Computed values

Q: What does r2SCAN with a full core hole give for an O atom (neighbours Zn at 1.87 Å (which has 4 O), Zn at 1.97 Å (5 O), In at 2.04 Å (6 O)) in amorphous InGaZnO4 (defect-free, quenched sample 7, 1 eV broadening, energy scale calibrated to ZnO's measured peak) (remark: not checked against measurements; a learned potential made the glass)?
A: The O K-edge absorption cross section at the 1st of 3 peaks is 0.72 Mb, the X-ray absorption cross-section σ at the 2nd of 3 O K-edge peaks is 0.88 Mb and the O K-edge absorption cross section at the 3rd of 3 peaks is 0.89 Mb.

Q: What does LAK with a full core hole on r2SCAN geometries give for an O atom (neighbours Ga at 1.96 Å (which has 5 O), In at 2.04 Å (5 O), In at 2.20 Å (5 O), In at 2.24 Å (6 O)) in amorphous indium gallium zinc oxide with an atomic ratio of In:Ga:Zn = 3:1:2 (defect-free, quenched sample 4, rearranged to a lower form, 1 eV broadening, energy scale calibrated to ZnO's measured peak) (remark: not checked against measurements; a learned potential made the glass)?
A: The O K-edge absorption cross section at the 1st of 2 peaks is 1.00 Mb and the X-ray absorption cross-section σ at the 2nd of 2 O K-edge peaks is 0.76 Mb.